Formula & Case & Theory & Remark & Result \\
\hline
silylated SiO₂ (α-cristobalite, (101) face) with 2.4 –OSi(CH₃)₃ and 2.4 residual OH per nm² & Nb atom (bonded to 5 Cl, and to O of the surface) of intact adsorbed NbCl5, coverage = 0.61/nm2 & HSE06 ΔSCF on r²SCAN+rVV10 geometries & its lab check passed, but had no case like this; one of several forms of this termination; its calibration, in a metal, may not carry over; less sure, as electrons probably drifted into a level that the hole pulls down; less sure for a transition metal in a compound & Nb 3d5/2 BE (vs. E_vac of the adsorbate-free surface, one-point calibration to experiment) 213.10 eV \\
clean (110) surface of niobium & surface Nb atom (bonded to 10 Nb, and to Cl of the adsorbate; level with the adsorbate-free surface's top heavy atom; one of 7 alike) beside the adsorbed product of the step MoCl5 → MoCl4* + Cl*, coverage = 0.81/nm2 & RPBE ΔSCF on r²SCAN+rVV10 geometries & its lab check passed, but had no case like this; the product may have lower forms & Nb 3d5/2 binding energy (referenced to the Fermi level, calibrated to one measured line) 202.63 eV; Nb 3d5/2 CLS relative to the substrate component 0.37 eV \\